## tetragonal AlCNZr (space group P4/mmm), biaxially strained by -1.5% in the (001) plane
PET-OMAD-S (machine-learned potential) results
energy relative to the unstrained cell: 9.409 meV/atom
mean in-plane stress, positive in tension: -9.429 GPa

## orthorhombic C₂Mo₃ (space group Pnma)
DFT (PBE) results
volume: 11.3 Å³/atom

## trigonal Al₆As₅Sb (space group P3m1)
r2SCAN meta-GGA results
volume: 24.0 Å³/atom

## cubic K₂NiF₆ (potassium hexafluoronickelate(IV)) (space group Fm3̄m)
DFT (PBE) results
lowest optical phonon at the zone centre (negative if imaginary): 58.63 cm⁻¹
mean electronic relative permittivity: 2.320
long-wavelength refractive index (mean over directions): 1.523
birefringence (extraordinary less ordinary index): 0.000

## trigonal Co₂CuIn (space group P3m1)
PW91 results
density of states within about 0.2 eV of the Fermi level: 0.837 states/eV per atom
largest spin moment on one atom: 1.838 μB

## tetragonal Ni₂OS (space group P4/mmm)
DFT (PBEsol) results
remark: doubtful
energy of formation: -0.29 eV/atom

## AlGa3O6 (space group R-3)
r2SCAN meta-GGA results
energy of formation: -2.41 eV/atom

## TaNb5C6 (space group P-6m2)
r2SCAN meta-GGA results
density of states within about 0.4 eV of the Fermi level: 0.714 states/eV per atom